Computed values

Measurements on NaNbO3 (Pbcm) find a formation enthalpy of -1315.9 kJ/mol (298 K).
Q: What does r2SCAN+rVV10 give for ilmenite-type NaNbO3 (R-3) (no spin)?
A: The formation energy is -2.77 eV/atom.

Q: What does r2SCAN+rVV10, against HSE06's band edges give for the H interstitial (H_i) in Sr3B2N4 (#221)?
A: The deepest defect transition level, from the nearer of the VBM and CBM is 0.65 eV, the donor ionization energy is 0.65 eV, the acceptor ionisation energy (EA − EV) is 2.42 eV and the E_f(H_i⁺, EF = E_VBM) is -0.99 eV.

Task: estimate the r2SCAN result for NiTaO4 (#109).
Answer: bulk modulus B0 203 GPa

Q: What does r2SCAN+rVV10 give for the (0001) surface of MgGeI2Br2 (R-3m)?
A: The EA (semi-local DFT) is 4.20 eV and the ionization potential (semilocal DFT) is 6.54 eV.

Q: What does r2SCAN give for Ag8Sn3 (#11)?
A: The volume is 19.1 A^3/atom.

Q: What does r2SCAN give for Nb2OF8 (#13)?
A: The density is 3.36 g/cc, the energy above the lowest-energy combination of other phases is 32 meV/atom and the cohesive energy is 5.34 eV/atom.

Q: What does HSE06 give for CuMgInTe3 (C2221)?
A: The calculated energy band gap is 1.51 eV.

Task: estimate the r2SCAN result for the P interstitial (P_i) in Hf3ZnN (#63) (remark: with one N atom pushed out of its site, with the framework broken).
Answer: P–host binding energy for a single guest atom -0.44 eV

Task: estimate the r2SCAN+U result for Ba3Mo2O8 (#5).
Answer: O vacancy formation energy E_vac at the surface 4.16 eV

Task: estimate the r2SCAN+rVV10 result for NdAuSb2 (#129).
Answer: volume 25.1 A^3/atom

Q: What does PBEsol give for MoSi (#129)?
A: The volume is 13.8 A^3/atom.

Task: estimate the r2SCAN result for the (11-21) surface of SmMgIn (#189) (remark: on the MgIn side of (11−21), next to In, Mg and Sm).
Answer: dissociative chemisorption energy of H2 with fragments on neighbouring sites at the r²SCAN level -1.20 eV

Q: What does r2SCAN+rVV10 give for the (1 1 -2) surface of Ag2SnSe3 (#9) (remark: perhaps lowered by a distortion)?
A: The surface energy σ is 0.44 J/m^2.

Q: What does BEEF-vdW, on RPBE's structures give for the (2 1 0) surface of FeB-type hafnium monosilicide?
A: The adsorption energy ΔE_H calculated with the BEEF-vdW functional is -0.07 eV.

Task: estimate the r2SCAN result for a dilute Co dopant in ZrTa2N (#129).
Answer: enthalpy of solution of Co substituting for Ta 0.45 eV, heat of solution of cobalt on the tantalum sublattice at the solubility limit 0.99 eV and Co_Ta defect relaxation volume ΔV_rel -6.8 Å3

Task: estimate the r2SCAN result for Sc2RhGa (P4/mmm).
Answer: formation energy -0.85 eV/atom

Q: What does band alignment in G0W0 (on r2SCAN's bands) give for the (0 1 0) surface of BiCd4O(BO3)3 (#8) (atoms: as cut) (remark: a learned potential puts a cut that couldn't be used 0.59 J/m² lower)?
A: The IP (G0W0) is 8.65 eV and the G0W0 electron affinity is 4.61 eV.

Task: estimate the r2SCAN+U result for LiMn(CO3)2 (#2).
Answer: maximum local magnetic moment 3.44 μ_B, μ_0M_s 0.00 T and min(E_non-FM) − EFM -7 meV per magnetic atom

Task: estimate the r2SCAN result for Cu2Cd3P10 (#160).
Answer: net spin moment 0.00 μ_B/atom

Task: estimate the HSE06 result for Mg2ZnSeS2 (Cmc21).
Answer: HSE06-calculated scattering efficiency S of the strongest Raman band above 50 cm⁻¹ 13.8 10⁻⁹ per cm and steradian, sum of HSE06 scattering efficiencies of all Raman peaks above 50 cm⁻¹ excluding longitudinal optical phonons 77.5 10⁻⁹ per cm and steradian, HSE06 area fraction of the strongest peak in the Raman spectrum 18 % and HSE06 maximum zone-center phonon frequency without the non-analytical term correction 342 cm^-1

Task: estimate the r2SCAN result for Ca3LaP3 (#198).
Answer: net spin moment 0.00 μ_B/atom

Q: What does r2SCAN+rVV10 give for LiMnI3 (#12)?
A: The calculated energy band gap is 2.99 eV.

Task: estimate the HSE06 result for NaSrHfNbO6 (F-43m).
Answer: calculated direct gap Eg^dir 4.04 eV, density 6.06 g/cc and energy above the lowest-energy combination of other phases 24 meV/atom

Q: What does r2SCAN+rVV10 give for Li2Ac2Sn3 (#63)?
A: The volume is 27.8 A^3/atom.